- ZrAuCu in P-6m2, Pd substituting for Au, 6.25% Pd: GGA-PBEsol density of states within about 0.4 eV of the Fermi level 0.631 states/eV per atom
- orthorhombic Fe3O4 in Amm2: r²SCAN density of states within about 0.4 eV of the Fermi level 0.298 states/eV per atom, largest spin moment on one atom 3.805 μB; vs observed: Fe3O4 (Fd-3m): ordered moment = 3.6 μB (single crystal, for Fe, 298 K, B (octahedral) site, possibly 1.2% Ti, room temperature uncertain)
- monoclinic Co2PdPtNi5 in Cm: rMS-RPBEl density of states within about 0.4 eV of the Fermi level 0.979 states/eV per atom, spin polarisation near the Fermi level -66.14 %, largest spin moment on one atom 1.996 μB
- trigonal Rh3NiAl6 in P3m1, neutral rhodium vacancy (site 2 of 3), 30-atom supercell: HSE density of states within about 0.4 eV of the Fermi level 0.366 states/eV per atom
- orthorhombic Ni5Ru3Si12 in C222: GGA-PBEsol density of states within about 0.4 eV of the Fermi level 0.487 states/eV per atom
- FeNb2S6, phosphorus-for-sulfur substitution (site 1 of 3) in a sheet, site fraction 1/18: vdW-DF-C09 (remark: doubtful: the cell's symmetry or starting geometry may have kept it from a lower structure) density of states within about 0.4 eV of the Fermi level 0.431 states/eV per atom, spin polarisation near the Fermi level -50.79 %, net spin moment of the cell 6.591 μB, largest spin moment on one atom 2.303 μB
- tetragonal Sc2FeS4 in I41/amd, cadmium-for-iron substitution, site fraction 1/4: r²SCAN (remark: doubtful: the average over energy may be far from the value at the Fermi level itself, and can even change the other way) density of states within about 0.4 eV of the Fermi level 0.141 states/eV per atom, spin polarisation near the Fermi level -95.20 %
- cubic YLu3Ni16Cd4 in P-43m: BEEF-vdW density of states within about 0.4 eV of the Fermi level 0.935 states/eV per atom, energy of mixing from YNi4Cd and LuNi4Cd in the F-43m structure 0.211 meV/atom
- GaPt3Ag12 in Im-3m: GGA-PBEsol density of states within about 0.4 eV of the Fermi level 0.277 states/eV per atom, energy of mixing from PtAg3 and GaAg3 in the Pm-3m structure -15.84 meV/atom
- hexagonal HfNb4C3 in P63/mmc, nitrogen-for-carbon substitution (site 2 of 2), dopant: N, 16.7%: LDA density of states within about 0.4 eV of the Fermi level 0.585 states/eV per atom
- hexagonal Nb3S4 in P63/m: M06-SX density of states within about 0.4 eV of the Fermi level 0.233 states/eV per atom
- orthorhombic Sr3PtAlIn2Sn2 in Amm2: HSE density of states within about 0.4 eV of the Fermi level 0.354 states/eV per atom